Calculations on La4Zn2Al [R-3m, No. 166] with SG4 yield a formation energy from the elements of -0.18 eV atom⁻¹.
With r2SCAN, we obtain for Sc3As2Se [P-3m1, No. 164] a formation energy from the elements of -1.73 eV atom⁻¹.
With PBEsol, we obtain for Y4C3 [I-43d] a formation energy from the elements of -0.30 eV atom⁻¹.
With vdW-DF3-opt1, we obtain for AgAuSn [F-43m, No. 216] a formation energy from the elements of -0.06 eV atom⁻¹.
Calculations on KZnSbBr2Cl4 [C2, No. 5] with PET-OMat-S (machine-learned potential) yield a formation energy from the elements of -1.28 eV atom⁻¹.
Calculations on Y5N3O3 [Pmm2, No. 25] with PBEsol yield a formation energy from the elements of -2.30 eV atom⁻¹.
With SevenNet-l3i5 (machine-learned potential), we obtain for BaPbHf2O6 [Fm-3m, No. 225] a formation energy from the elements of -2.96 eV atom⁻¹.
With r2SCAN, we obtain for Rb2Se5 [C2/m, No. 12] a formation energy from the elements of -0.70 eV atom⁻¹.
With rev-vdW-DF2, we obtain for ZrPt2Se3Te3 [P31m] a formation energy from the elements of -0.52 eV atom⁻¹.
With MACE-MPA-0 (machine-learned potential), we obtain for Ca2Bi2S7 [Imma, No. 74] a formation energy from the elements of -0.71 eV atom⁻¹.
With MACE-MPA-0 (machine-learned potential), we obtain for Mg3Y3PtAgAl [P-6, No. 174] a formation energy from the elements of -0.54 eV atom⁻¹.
With rVV10, we obtain for Ni2HfGe2 [I4/mmm, No. 139] a formation energy from the elements of -0.35 eV atom⁻¹.
Calculations on In6AlP7 [R3m, No. 160] with mBEEF (remark: doubtful: it includes the strain energy of another functional's geometry) yield a formation energy from the elements of -0.36 eV atom⁻¹.
Calculations on La6In2GaGe [F222] with r2SCAN yield a formation energy from the elements of -0.63 eV atom⁻¹.
Calculations on W3CoNi4 [P4/mmm] with LDA (remark: doubtful: it includes the strain energy of another functional's geometry) yield a formation energy from the elements of 0.05 eV atom⁻¹.
With HSE06, we obtain for KRb2Ag3O6 [C2/m] (C2/m order with 33% unlike pairs) a formation energy from the elements of -0.54 eV atom⁻¹.
Calculations on Mg5HgSTe5 [Pmm2] with MACE-MPA-0 (machine-learned potential) yield a formation energy from the elements of -0.84 eV atom⁻¹.
Calculations on MnCo5Ga6 [Immm] with PBEsol yield a formation energy from the elements of -0.28 eV atom⁻¹.
With HSE06, we obtain for Ta3VCo2 [Fmm2] a formation energy from the elements of 0.02 eV atom⁻¹.
With MACE-MPA-0 (machine-learned potential), we obtain for LaLu2Ni4Zn2 [C2/m, No. 12] a formation energy from the elements of -0.46 eV atom⁻¹.
Calculations on Sc3RuCoAl3Ga [Pm] (Pm order with 33% unlike pairs) with PET-OMat-S (machine-learned potential) yield a formation energy from the elements of -0.55 eV atom⁻¹.
With r2SCAN, we obtain for Co3PtNi2 [P3m1] a formation energy from the elements of 0.03 eV atom⁻¹.
Calculations on V2Si5C7 [R3m, No. 160] with PET-OMat-S (machine-learned potential) yield a formation energy from the elements of -0.07 eV atom⁻¹.
Calculations on LaH2Cl [R-3m, No. 166] with r²SCAN+rVV10 yield a formation energy from the elements of -1.45 eV atom⁻¹.